{"formula": "Ru(0001), with a quarter layer of O in hcp hollows (2×2)", "case": "surface O atom (bonded to 2 Ru, and to Hf of the adsorbate; 0.5 Å above the adsorbate-free surface's top heavy atom) beside intact adsorbed HfI4, coverage 0.99 per nm²", "xc": "r2SCAN ΔSCF on r2SCAN+rVV10 geometries", "remark": "its lab check passed, but had no case like this; partly dissociated, with a bond stretched by over 18%; a bond of the surface opens", "O 1s core-level binding energy (CLBE, Fermi-level reference, aligned to one measured peak) [eV]": 529.98}